First-principles data

- In2GeS5 (No. 1): AM05 m_e* 0.31 m₀
- Ti3IrCu2Al3 (No. 189), at 12 GPa: MACE-MPA-0 (machine-learned potential) cell volume per atom 14.1 Å³/atom
- TiCoNi2Ge2 (No. 99): DFT-PBEsol (remark: doubtful: the cell is unstable against strain in DFT) Voigt–Reuss–Hill shear modulus 44.34 GPa, VRH-averaged elastic modulus E 122.0 GPa, elastic stiffness c11 202.3 GPa, elastic stiffness c12 131.4 GPa, elastic stiffness c13 136.6 GPa, elastic stiffness c33 284.8 GPa
- Ta4Mo3 (No. 139), +1% strain applied along the [100] axis: DFT-PBEsol cell volume per atom 16.6 Å³/atom